compound & system & theory & remark & result \\
\hline
amorphous In-Zn oxide (In:Zn = 5:1) & In atom (with a share of the trapped electrons; neighbours O at 2.14, 2.18, 2.26 and 2.28 Å; nearest metal In at 2.90 Å; 1.95 Å from the defect) at an O vacancy (charge 0; the missing O was bonded to 4 In; nearest metals In at 1.9 Å, In at 1.9 Å, In at 2.3 Å, In at 2.4 Å and In at 3.8 Å) & r²SCAN ΔSCF & not checked against measurements; a learned potential made the glass; it may ionize in a larger cell & core-level In 3d binding-energy shift (relative to its element's mean in the defect-free film) -0.10 eV \\
amorphous In-Ga mixed oxide with a molar In-to-Ga ratio of 2:1 & In atom (with a share of the trapped electrons; neighbours O at 2.11, 2.14, 2.29, 2.37 and 2.38 Å; nearest metal In at 2.89 Å; 1.94 Å from the defect) at an O vacancy (charge 0; the missing O was bonded to 3 In; nearest metals In at 1.6 Å, In at 1.9 Å, In at 2.3 Å, In at 3.3 Å and In at 3.5 Å) & LAK ΔSCF on r²SCAN geometries & not checked against measurements; a learned potential made the glass & core-level In 3d binding-energy shift (relative to its element's mean in the defect-free film) -0.45 eV \\
amorphous HfO2 on amorphous In3GaZn2O8 & In atom (bonded to 5 O at 2.00 to 2.28 Å; 3.6 Å from the defect's centre; 2.9 Å into the amorphous In3GaZn2O8 from the interface) at N on O's site with added H (charge +5; spin moment 1 μB; 1.8 Å into the amorphous In3GaZn2O8 from the interface) in a stack & PBEsol ΔSCF on HSE06 geometries & atoms' shifts narrowly missed their lab check; one small model of the interface; the mean of any spin-split line; includes a wider rearrangement of the stack; atoms move off their sites & core-level In 3d binding-energy shift (relative to the mean line inside the amorphous In3GaZn2O8 without the defect) 0.54 eV \\
amorphous 10:1:1 indium-gallium-zinc oxide & In atom (neighbours O at 2.08, 2.10, 2.16 and 2.17 Å; H at 1.89 Å; nearest metal Ga at 3.22 Å; 1.89 Å from the defect) at two interstitial H from a split H2 (charge 0; as one H on metal and a hydroxyl; the metals nearest to either H are In at 1.9 Å, In at 2.0 Å, In at 2.5 Å, In at 2.6 Å and In at 2.7 Å) & r²SCAN ΔSCF & not checked against measurements; a learned potential made the glass & core-level In 3d binding-energy shift (relative to its element's mean in the defect-free film) 0.13 eV \\